First-principles data

compound & symmetry & system & method & remark & V/N [A^3/atom] \\
\hline
Ga3AlSbAs3 & P3m1 & - & SevenNet-l3i5 (machine-learned potential) & - & 25.2 \\
PSeCl & P3m1 & - & r2SCAN+D4 & - & 22.1 \\
In2Ti2O7 & C2/m & - & r2SCAN meta-GGA & - & 13.7 \\
InBNP & R3m & at 10 gigapascals & WC & - & 12.9 \\
Mg$_2$ScSn & P4/mmm & at 6 gigapascals & HISS & - & 19.9 \\
RbSnGaF$_6$ & P1 & - & r2SCAN meta-GGA & doubtful & 16.2 \\
ScPd$_2$Zn$_2$ & P$\bar{3}$m1 & - & DFT-LDA & - & 16.5 \\
Cu$_3$AlGa$_2$S$_6$ & C2/m & - & LDA+U & - & 18.2 \\